Computed values

## BO* + * → B* + O* on Si-terminated tetragonal MoSi2(112), with * a surface site
harmonic transition-state theory on RPBE//rev-vdW-DF2 results
remark: the surface itself rearranges; an adsorbed atom has sunk below the surface; a lower path, on which other bonds change too, may exist
log₁₀(k_−1/s⁻¹), reverse step, per site with θ = 1 for each reacting adsorbate, T = 300 °C: 0.9

## the reaction CN* → C* + N* on Al/Sc-terminated Al3Sc(111)
harmonic transition-state theory on r2SCAN+rVV10//rev-vdW-DF2 results
remark: the same calculation in rev-vdW-DF2 missed its lab check on barriers; an adsorbed atom has sunk below the surface
log₁₀(k_−1/s⁻¹), reverse step, per site with θ = 1 for each reacting adsorbate, T = 300 °C: -0.9

## decomposition of surface-bound MoI3 to surface-bound MoI2 and iodine adatom on Mo(321)
harmonic transition-state theory on r2SCAN+rVV10//rev-vdW-DF2 results
remark: the same calculation in rev-vdW-DF2 missed its lab check on barriers
log₁₀(k_−1/s⁻¹), reverse step, per site with θ = 1 for each reacting adsorbate, T = 300 °C: 9.3

## reaction N(CH3)2* + N2H4* → HN(CH3)2* + NH2NH* on Mo/N-terminated β-Mo2N(001)
harmonic transition-state theory on optB88-vdW//rev-vdW-DF2 results
remark: the same calculation in rev-vdW-DF2 missed its lab check on barriers
log₁₀(k_−1/s⁻¹), reverse step, per site with θ = 1 for each reacting adsorbate, T = 300 °C: 7.8